DFT results

orthorhombic C₂H₆Cl₅TaTe in Cmc2₁, strained +3.6% in shear between [010] and [001]; HSE06+D3; mean NN distance 1.647 Å; shortest Te–X distance (X in the first shell) 2.120 Å; longest Te bond length in the first coordination shell 2.121 Å
monoclinic GdRbSSe in P2/m, cell parameters taken from CsGdSeS; PBEsol; mean NN distance 2.977 Å; mean Rb-site bond distance (CN = 6) 3.473 Å
3R-S₂Ta, under biaxial strain of +1% in the (0001) plane, other dimensions fixed; r2SCAN+D3(BJ); mean NN distance 2.475 Å; shortest S–X distance (X in the first shell) 2.474 Å; longest S bond length in the first coordination shell 2.477 Å
orthorhombic Ba₂NbO₇Ta in Amm2, cell parameters taken from Sr₂TaNbO₇; r2SCAN; mean NN distance 2.045 Å; mean first-shell distance at the Ba site 2.748 Å
monoclinic C₂Ge₅SiSn₂ in Cm, under biaxial strain of +2% in the (001) plane, other dimensions fixed; r2SCAN; mean NN distance 2.236 Å; shortest Sn–X distance (X in the first shell) 2.275 Å; longest Sn bond length in the first coordination shell 2.689 Å
triclinic BiCu₂Ni₆SbSn₄ in P1, cell parameters taken from Ni₆Au₂Sn₄BiSb; r2SCAN; mean NN distance 2.562 Å; mean first-shell distance at the Cu site 2.763 Å
trigonal Al₆CoCu₂Ir in P3m1, strained +2.25% in shear between [0001] and [11̄00]; r2SCAN; mean NN distance 2.433 Å; shortest Ir–X distance (X in the first shell) 2.413 Å; longest Ir bond length in the first coordination shell 2.844 Å
hexagonal S₂Sn in P6̄m2, cell parameters taken from MoS₂; r2SCAN+D3(BJ); mean NN distance 2.488 Å; mean Sn-site bond distance (CN = 6) 2.488 Å
Fe2Pd7 in P-62m, on the lattice of Fe2Ni7; r2SCAN; mean NN distance 2.382 Å; mean first-shell distance at the Pd site 2.506 Å
tetragonal Al₄CoFeIr₄Ni₂Zr₄ in I4̄2m, under biaxial strain of +4.5% in the (001) plane, other dimensions fixed; PBEsol; mean NN distance 2.752 Å; shortest Ir–X distance (X in the first shell) 2.752 Å; longest Ir bond length in the first coordination shell 2.767 Å
Zr2Cu3Ga in Fmmm; r2SCAN (remark: doubtful); mean NN distance 2.606 Å; a-axis lattice constant 5.957 Å; unit-cell edge length b 8.575 Å; length of lattice vector c 14.84 Å; mean Cu-site bond distance (CN = 3) 2.475 Å
monoclinic AlPRb in C2/m, cell parameters taken from RbInP; r2SCAN; mean NN distance 2.754 Å; mean Al-site bond distance (CN = 4) 2.672 Å
tetragonal AgNi₅Se in P4/mmm, cell parameters taken from Pd₅AgSe; r2SCAN; mean NN distance 2.644 Å; mean first-shell distance at the Ni site 2.795 Å
monoclinic AsLa₃S₃ in P2₁/m, uniaxial ε_[001] = +1.6%, ε_⊥ = 0; HSE06; mean NN distance 2.865 Å; shortest La–X distance (X in the first shell) 2.760 Å; longest La bond length in the first coordination shell 3.203 Å
monoclinic As₂Ga₂ORb₂ in C2/m, cell parameters taken from Rb₂In₂As₂O; HSE06; mean NN distance 2.464 Å; mean first-shell distance at the Ga site 1.952 Å
tetragonal Au₅Ti₃ in P4/mmm, strained +0.75% in shear between [001] and [100]; r2SCAN; mean NN distance 2.798 Å; shortest Ti–X distance (X in the first shell) 2.792 Å; longest Ti bond length in the first coordination shell 2.953 Å
monoclinic AlAsIn₂P₂ in Cm, cell parameters taken from In₂GaP₂As; HSE06; mean NN distance 2.450 Å; mean Al-site bond distance (CN = 4) 2.412 Å
rhombohedral Co₃IrTi₂ in R3̄m, strained +2.25% in shear between [112̄0] and [0001]; r2SCAN; mean NN distance 2.485 Å; shortest Ti–X distance (X in the first shell) 2.733 Å; longest Ti bond length in the first coordination shell 2.942 Å
cubic Al₂CuO₄ in Fd3̄m, uniaxial ε_[111] = +1%, ε_⊥ = 0; PBEsol; mean NN distance 1.923 Å; shortest O–X distance (X in the first shell) 1.913 Å; longest O bond length in the first coordination shell 1.962 Å
trigonal AgAlS₂ in P3m1, strained +4.5% in shear between [11̄00] and [0001]; HSE06; mean NN distance 2.404 Å; shortest S–X distance (X in the first shell) 2.366 Å; longest S bond length in the first coordination shell 2.722 Å
monoclinic BiNa₅O₅ in C2/m, cell parameters taken from Ag₅BiO₅; r2SCAN; mean NN distance 2.188 Å; mean first-shell distance at the Na site 2.327 Å
tetragonal SnTe₂ in I4/mcm, cell parameters taken from PbTe₂; PBEsol; mean NN distance 2.996 Å; mean Sn-site bond distance (CN = 8) 3.331 Å
tetragonal GaKPbS₄ in I4̄, cell parameters taken from KGaSnS₄; r2SCAN; mean NN distance 2.427 Å; mean Pb-site bond distance (CN = 4) 2.500 Å
C34H16 in P21/c, -2.25% biaxial strain in the (001) plane, other dimensions held; HSE06+D3; mean NN distance 1.196 Å; shortest C–X distance (X in the first shell) 1.080 Å; longest C bond length in the first coordination shell 1.456 Å
trigonal KMoO₆Os in P312, cell parameters taken from KCrOsO₆; r2SCAN; mean NN distance 2.005 Å
rhombohedral Cd₂Ga₂O₅ in R3m, strained +1.8% in shear between [0001] and [112̄0]; r2SCAN; mean NN distance 2.037 Å; shortest O–X distance (X in the first shell) 1.898 Å; longest O bond length in the first coordination shell 2.209 Å
tetragonal Ge₂IrRhSr in I4̄m2, under biaxial strain of +1.5% in the (110) plane, other dimensions fixed; r2SCAN; mean NN distance 2.635 Å; shortest Sr–X distance (X in the first shell) 3.319 Å; longest Sr bond length in the first coordination shell 3.470 Å
tetragonal Ni₂Si₂Zr in I4/mmm, strained +4.5% in shear between [100] and [001]; r2SCAN; mean NN distance 2.356 Å; shortest Si–X distance (X in the first shell) 2.231 Å; longest Si bond length in the first coordination shell 2.328 Å
Pb2ZrSnO6 in P4mm, on the lattice of Pb2ZrTiO6; PBEsol; mean NN distance 2.111 Å; mean first-shell distance at the Sn site 1.977 Å
tetragonal AlNaSe₂ in I4̄2d, cell parameters taken from AgAlSe₂; PBEsol; mean NN distance 2.431 Å; mean Na-site bond distance (CN = 4) 2.678 Å
YC in Cmcm, on the lattice of YB; r2SCAN; mean NN distance 2.198 Å; mean C-site bond distance (CN = 2) 1.803 Å
Zr3HfSe2Te6 in P2/m, +2.4% biaxial strain in the (010) plane, other dimensions held; r2SCAN+rVV10; mean NN distance 2.814 Å; shortest Te–X distance (X in the first shell) 2.893 Å; longest Te bond length in the first coordination shell 2.936 Å